Simulation summary

Task: estimate the DFT-LDA result for GaBN2 [C2/m].
Answer: mean electron mass 0.49 electron masses

Q: What does PBEsol+DMFT give for Ni3AgSb2Bi [Cm]?
A: The largest lasting moment of a d shell in the paramagnet is 0.050 μB, the largest instantaneous moment of a d shell is 0.954 μB and the mass enhancement of the quasiparticles is 1.196.

Q: What does sX-LDA give for C18H18Br2N2O2 [P-1] (at 1 GPa)?
A: The computed smallest direct gap is 3.951 eV and the hole mass (harmonic mean over directions) is 2.858 m_e.

Task: estimate the BEEF-vdW result for SrZn<sub>2</sub>InGe [I4mm] (with the lattice vectors of SrMg<sub>2</sub>InGe).
Answer: density of states within about 0.2 eV of the Fermi level 0.244 states/eV per atom

Q: What does AM05 give for Pt<sub>2</sub>Cu<sub>2</sub>Ga [R-3m] (remark: doubtful: it includes the strain energy of another functional's geometry)?
A: The energy of formation is -0.09 eV per atom.

Task: estimate the optB88-vdW result for KHBr<sub>2</sub> [I4/mcm] (+3% shear deformation between [001] and [100]).
Answer: computed smallest direct gap 4.906 eV

Q: What does BEEF-vdW give for murdochite-type Mg<sub>6</sub>MnO<sub>8</sub> (uniaxial [001] strain of +0.5%)?
A: The computed band gap is 2.46 eV.

Q: What does TPSS give for SrTiP2O8 [C2/c]?
A: The computed smallest direct gap is 2.950 eV.

Task: estimate the HSE06+D3(BJ) result for phosphorus pentaiodide [P4/nmm] (at 4 GPa).
Answer: computed band gap 0.00 eV

Task: estimate the MACE-MPA-0 (machine-learned potential) result for Ti6Ga2O [Fm-3m].
Answer: volume 15.1 Å³ per atom

Task: estimate the HSE12+SOC result for Ca2Al3Ga5 [Amm2].
Answer: computed band gap 0.00 eV

Q: What does MACE-MPA-0 (machine-learned potential) give for MgSr [Pm-3m]?
A: The bulk modulus is 20 GPa.

Task: estimate the BLYP result for In<sub>2</sub>STe<sub>2</sub> [Imm2].
Answer: energy of formation -0.48 eV per atom

Task: estimate the r2SCAN meta-GGA result for TiCrIr6 [P-6m2].
Answer: lattice constant a 5.434 Å, lattice constant c 4.342 Å, density 18.74 g/cm³ and mean distance to the nearest neighbour 2.672 Å

Q: What does DFT (PBEsol) give for Pb<sub>4</sub>Sn<sub>3</sub>Te<sub>7</sub> [R3m] ((0001)-plane biaxial strain: -1.2%) (remark: doubtful: the gap is so narrow that the bands may be crossed or inverted)?
A: The computed smallest direct gap is 0.231 eV.

Q: What does MACE-MPA-0 (machine-learned potential) give for Ti3Co4Al [P4/mmm]?
A: The volume is 12.8 Å³ per atom.